Calculated properties

Q: What does rev-vdW-DF2 give for Ni–ligand bond scission in Ni(CH₃C(O)CHC(CH₂)O)* forming Ni* and CH₃C(O)CHC(CH₂)O* on NiSi₂(111) with Si termination (remark: this method missed its lab check; the saddle has no imaginary mode on a rigid slab; the surface itself rearranges; the barrier may be too low, as DFT didn't follow the whole path; an earlier saddle may be higher)?
A: The forward barrier Ea,fwd, referenced to the adsorbed reactant is 0.98 eV.

Task: estimate the HSE06 on r2SCAN geometries result for a Zn atom (neighbours O at 1.92, 1.97, 2.01 and 2.06 Å; nearest metal Zn at 2.76 Å; 4.6 Å from the defect) at an O vacancy (charge +1; the missing O was bonded to 1 Ga and 2 Zn; nearest metals Ga at 1.7 Å, Zn at 1.9 Å, Zn at 2.0 Å, Ga at 3.1 Å and Zn at 3.2 Å) in amorphous Ga-Zn-O with Ga:Zn = 1:5 (remark: not checked against measurements; a learned potential made the glass; the isotropic part lacks core polarization; this form is never the stable one in HSE06).
Answer: isotropic part of the ⁶⁷Zn hyperfine interaction 7.2 MHz, ⁶⁷Zn HFC tensor principal value of least magnitude 6.4 MHz, ⁶⁷Zn HFC tensor principal value of intermediate magnitude 6.7 MHz and largest-magnitude principal value of the ⁶⁷Zn hyperfine tensor 8.6 MHz

Q: What does ωB97X-D3(BJ) give for gaseous AlI3 (name: aluminium triiodide)?
A: The Hirshfeld charge of the aluminum atom is 0.35 e and the Hirshfeld net atomic charge on each iodine is -0.12 e.

Q: What does ωB97X-D3(BJ) give for the transition state of the gas-phase protolysis CoCp(CO)2 + HCl → CoCl(CO)2 + CpH (reaction path with 2S+1 = 1)?
A: The bond-breaking Co···C distance is 2.08 Å, the Mayer bond order of the breaking Co–C bond is 2.09, the bond-breaking H···Cl distance is 1.83 Å, the Mayer bond order of the breaking H–Cl bond is 0.34, the Co···Cl separation in the nascent bond is 2.99 Å and the forming-bond Co-Cl Mayer BO is 0.25.

Task: estimate the ωB97M-V with measured sublimation enthalpies and rev-vdW-DF2's formation energy of the solid result for the reaction TiCl4(g) + 3/2 [AlCl3]2(g) + 13/2 H2(g) → Al3Ti(s) + 13 HCl(g) (remark: this method missed its lab check).
Answer: change in enthalpy on reaction, ΔH, at 298 K 13.55 eV

Task: estimate the detailed balance with unit sticking on r2SCAN+rVV10//rev-vdW-DF2 result for Mo(PhEt)2 adsorbed on Mo(321) (PhEt: ethylbenzene) (remark: the same calculation in rev-vdW-DF2 missed its lab check on binding energies).
Answer: log10 of the desorption rate constant in s⁻¹ at 200 °C -50.9, log10 of the desorption rate constant in s⁻¹ at 300 °C -38.9 and log10 of the desorption rate constant in s⁻¹ at 400 °C -30.5

Q: What does ωB97M-V//ωB97X-D3(BJ) give for TeI₃⁺ → TeI₂⁺ + I (gas phase) (remark: not checked against measurements)?
A: The reaction energy for dissociation at 0 K is 1.40 eV.

Q: What does transition-state theory on HSE06-D3(BJ)//r2SCAN+rVV10 give for the reaction N-H* + HfCp2Me2 → N-Hf(C5H5)2Me* + CH4 (HfCp2Me2 = bis(cyclopentadienyl)dimethylhafnium) on amorphous Si₃N₄ with 4.3×10¹⁴ cm⁻² NH₂ and 4.3×10¹⁴ cm⁻² NH (1.16 nm² supercell, gas pressure 10 Pa) (remark: not checked against measurements; its edge-sharing tetrahedra may be unusually reactive; one patch of a glass that a learned potential made; the slab has a lower form)?
A: The Ea,des of the gaseous product at 250 °C (Arrhenius) is 0.10 eV and the log10 of the desorption rate constant of the gaseous product in s⁻¹ at 250 °C is 12.6.

Q: What does PBEsol ΔSCF on r2SCAN geometries give for Bi on Si's site next to interstitial H in diamond cubic Si (space group Fd-3m) (charge 0, atom: Bi with 4 Si at 2.64 to 2.90 Å, part of the defect) (remark: such values missed their lab check, which had only other elements; one k-point can split like atoms by about 0.3 eV; the frozen core may make Bi's shifts too large)?
A: The Bi 4f core-level shift with respect to Bi_Si in the +1 charge state is -0.72 eV.

Q: What does PBEsol give for Bi2Te3-type In₂Te₃ (DFT-r2SCAN optimised crystal structure) (remark: without dispersion, so weakly bound layers or chains may lie too far apart)?
A: The product of bulk resistivity and electron mean free path for current along a, with constant mean free path is 65.5 ×10⁻¹⁶ Ω m², the (ρ₀λ)_c, constant mean free path is 30.4 ×10⁻¹⁶ Ω m² and the ρλ product (constant mean free path, from the direction-averaged conductivity) is 47.3 ×10⁻¹⁶ Ω m².

Task: estimate the transition-state theory on r2SCAN+rVV10 result for the reaction [C6H4N3]* + HfCp(NMe2)3 → NMe2* + [C6H4N3]Hf(C5H5)(NMe2)2* (HfCp(NMe2)3 = (cyclopentadienyl)tris(dimethylamido)hafnium) at a full inhibitor layer of benzotriazole (bound by benzotriazole → C6H4N3* + ½ H2; 4.7 per nm²) on clean (111) surface of copper (1.48 nm² supercell, gas pressure 10 Pa) (remark: not checked against measurements; a structure isn't fully relaxed; a surface atom is drawn up, over an unknown barrier; from a constrained structure, not a true saddle; the final products' energy is unknown; with estimated vibrations).
Answer: log10 of the site-normalized net reaction rate in s⁻¹ at 150 °C, with competing channels neglected -79.1, log10 of the site-normalized net reaction rate in s⁻¹ at 250 °C, with competing channels neglected -65.0 and log10 of the site-normalized net reaction rate in s⁻¹ at 350 °C, with competing channels neglected -55.5

Task: estimate the r2SCAN on PBEsol geometries result for a random distribution of nitrogen vacancies in TaN (space group Fm3̄m) (c = 5.8/100 per lattice site, or 12% relative to N sites only) (remark: the perfect host distorts too).
Answer: approximate Ta share of the projected DOS at the Fermi level 88 % and approximate N share of the projected DOS at the Fermi level 12 %